Calculated properties

1. ZrBi in Cmcm: r2SCAN+rVV10, for the best-conducting or the mean polarisation E_pl of the lowest plasmon mode (best-conducting or average polarization) 16.72 eV
2. Tl3BS3 in P21/m: r2SCAN total magnetic moment per atom 0.0 μB/atom
3. LiTlO2 in Fd-3m: r2SCAN formation enthalpy -1.2 eV atom⁻¹
4. PtCuSi in Pnma: anisotropic Eliashberg theory in r2SCAN anisotropic Eliashberg T_c (r2SCAN) 0.6 K
5. Li2TeO3 in P21/c: r2SCAN+rVV10 crystal density 4.26 g/cc, formation energy ΔE_cp relative to the most competing phases 63 meV atom⁻¹, E_coh 4.12 eV atom⁻¹
6. Ag2SbTe3 in P-3m1: r2SCAN+rVV10 total magnetic moment per atom 0.0 μB/atom
7. Hg2TeO4 in C2/c: r2SCAN+rVV10 volume 15 Å³ per atom
8. Cs2PbHgBr6 in Fm-3m: r2SCAN+rVV10, averaged at 300 K direction-averaged hole mass 0.45 m_0